{"compound": "Zn2GeTe4", "space_group": "I-4, no. 82", "method": "r2SCAN+rVV10", "bulk modulus K [GPa]": 38}
{"compound": "AgHg2AlSe4", "space_group": "I-4, no. 82", "method": "r2SCAN+rVV10", "bulk modulus K [GPa]": 57}
{"compound": "L10 TiGa", "space_group": "P4/mmm, no. 123", "method": "r2SCAN+rVV10", "bulk modulus K [GPa]": 131}
{"compound": "ordered MgSe0.5S0.5", "space_group": "R-3m, no. 166", "method": "r2SCAN", "bulk modulus K [GPa]": 72}
{"compound": "Y3Pd3InAl2", "space_group": "Amm2, no. 38", "method": "r2SCAN+rVV10", "bulk modulus K [GPa]": 102}
{"compound": "NiPdSi2", "space_group": "Pmc21", "method": "PBEsol", "bulk modulus K [GPa]": 179}
{"compound": "ordered Sr0.2Ca0.8O", "space_group": "C2/m, no. 12", "method": "r2SCAN", "bulk modulus K [GPa]": 110}
{"compound": "Sc15MgC8", "space_group": "P3m1, no. 156", "method": "r2SCAN", "bulk modulus K [GPa]": 79}
{"compound": "Sc2Mg2Zr", "space_group": "I4/mmm, no. 139", "method": "r2SCAN", "bulk modulus K [GPa]": 56}
{"compound": "BaTm2Te4", "space_group": "Pnma, no. 62", "method": "r2SCAN", "bulk modulus K [GPa]": 44}
{"compound": "Ni7Ir3", "space_group": "C2/m", "method": "r2SCAN", "bulk modulus K [GPa]": 247}
{"compound": "Ni2HfSb", "space_group": "P63/mmc, no. 194", "method": "PBEsol", "bulk modulus K [GPa]": 169}